We ran optB88-vdW on tetragonal calcium rhodium silicide (CaRhSi3) (I4mm) (in the CaRhGe3 lattice) and found that its calculated bandgap energy is 0.00 eV. We ran AM05 on Lu2O2Te (P-3m1) and found that its calculated bandgap energy is 0.31 eV.